First-principles data

r2SCAN meta-GGA gives the (211) facet of half-Heusler AsLiMn (remark: may be polar) a specific surface energy of 1.05 J m⁻².
r2SCAN meta-GGA predicts that the (110) facet of Al9Ca4Mn3Y2 in P-3m1, no. 164 has a specific surface energy of 1.16 J m⁻².
r2SCAN+rVV10 predicts that the (110) surface of Lu3RhO6 in Ia-3 has a specific surface energy of 1.75 J m⁻².
r2SCAN+U predicts that the (110) surface of FeMoF6 in C2/m has a specific surface energy of 0.48 J m⁻².
r2SCAN meta-GGA gives the (001) facet of B2Fe2IrMn in I41md, no. 109 a specific surface energy of 2.62 J m⁻².
r2SCAN+rVV10 predicts that the (01-1) facet of AgAuBr4F24Nb4 in P-1, no. 2 has a specific surface energy of 0.20 J m⁻².
r2SCAN meta-GGA gives the (311) facet of Al6Fe3MoSi2 in C222, no. 21 (remark: may be polar) a specific surface energy of 1.80 J m⁻².
r2SCAN meta-GGA predicts that the (001) facet of C3LuMnVY in Cm, no. 8 has a specific surface energy of 1.68 J m⁻².
r2SCAN meta-GGA gives the (001) facet of CuO20V8 in Pmm2, no. 25 a specific surface energy of 0.11 J m⁻².
r2SCAN meta-GGA predicts that the (10-1) facet of B2S3 in C2, no. 5 has a specific surface energy of 0.32 J m⁻².
r2SCAN+U+rVV10 gives the (102) surface of Cs3MnCl5 in I4/mcm a specific surface energy of 0.29 J m⁻².
r2SCAN meta-GGA predicts that the (311) surface of Mn3FeB2 in Fmm2 has a specific surface energy of 2.46 J m⁻².
r2SCAN meta-GGA gives the (100) facet of Nb3Zn in Pm-3n, no. 223 a specific surface energy of 2.22 J m⁻².
r2SCAN+rVV10 gives the (210) facet of GeS3Sn in P21/c, no. 14 a specific surface energy of 0.21 J m⁻².
r2SCAN meta-GGA gives the (0001) facet of CdNaP in P63/mmc, no. 194 a specific surface energy of 0.36 J m⁻².
r2SCAN+rVV10 predicts that the (0001) facet of CuSbSe2 in P3m1, no. 156 (remark: may be polar) has a specific surface energy of 0.36 J m⁻².
r2SCAN+U predicts that the (11-20) facet of MnO2Zn in P3m1, no. 156 has a specific surface energy of 1.08 J m⁻².
r2SCAN meta-GGA predicts that the (11-20) facet of LuMgN5SrZr2 in R3m, no. 160 has a specific surface energy of 2.13 J m⁻².
r2SCAN meta-GGA gives the (111) surface of CsAgSn2 in Fd-3m a specific surface energy of 0.41 J m⁻².
r2SCAN meta-GGA gives the (11-23) facet of Li2Mg3Mo6N12V in P-31m, no. 162 a specific surface energy of 2.50 J m⁻².
r2SCAN meta-GGA gives the (10-10) surface of Co2GaGe in P-6m2 a specific surface energy of 1.13 J m⁻².
r2SCAN meta-GGA predicts that the (11-20) surface of In13P11S3 in P3 has a specific surface energy of 0.63 J m⁻².
r2SCAN meta-GGA predicts that the (001) surface of Sm2MoMn3Si4 in P-4m2 has a specific surface energy of 1.68 J m⁻².
r2SCAN+rVV10 predicts that the (01-12) surface of Tl2S in P-3m1 (remark: perhaps lowered by a distortion) has a specific surface energy of 0.26 J m⁻².
r2SCAN meta-GGA predicts that the (0001) facet of Ge2O6Tc in P-31m, no. 162 (remark: may be polar) has a specific surface energy of 2.67 J m⁻².
r2SCAN meta-GGA gives the (11-1) facet of AlO4V in P2/c, no. 13 a specific surface energy of 0.79 J m⁻².
r2SCAN meta-GGA predicts that the (103) surface of BaMn2Sb2 in I4/mmm has a specific surface energy of 0.49 J m⁻².
r2SCAN meta-GGA gives the (111) facet of BI6K3 in C2/m, no. 12 a specific surface energy of 0.08 J m⁻².
r2SCAN meta-GGA predicts that the (102) surface of LuMnSi in Pnma has a specific surface energy of 1.68 J m⁻².
r2SCAN meta-GGA gives the (011) facet of O4ReRu in Pnc2, no. 30 a specific surface energy of 1.43 J m⁻².
r2SCAN meta-GGA predicts that the (0001) facet of AlC3NSi2Ti in P3m1, no. 156 (remark: may be polar) has a specific surface energy of 3.44 J m⁻².
r2SCAN meta-GGA predicts that the (10-14) facet of Cu4O8Ti3 in R-3m, no. 166 has a specific surface energy of 1.17 J m⁻².